| Compound | Space group | Functional | Result |
|---|---|---|---|
| La3Ru3Al | Cmcm | r²SCAN | avg. Im ε_inter for λ from 800 to 2500 nm 40 |
| Al2CaZn3 | Cmcm, #63 | r²SCAN | imaginary part of the dielectric constant due to interband transitions at 3 eV 15; imaginary part of the dielectric constant due to interband transitions at 5 eV 4.2 |
| CoGaLa5 | C2/c, #15 | r²SCAN | Drude plasma frequency 1.98 eV; root mean square (RMS) electron velocity on the Fermi surface 2.34 ×10⁵ m/s; bulk resistivity × electron mean free path 31.3 ×10⁻¹⁶ Ω m²; lowest free-carrier plasma energy 1.61 eV; largest intraband plasma frequency 2.16 eV; resistivity × MFP along the best axis 27.6 ×10⁻¹⁶ Ω m² |
| Al3Au2Mg | Pmc2_1, #26 | r²SCAN | gold 5d density of states at the Fermi energy per eV per gold atom 0.064; aluminum 3p density of states at the Fermi energy per eV per aluminum atom 0.27 |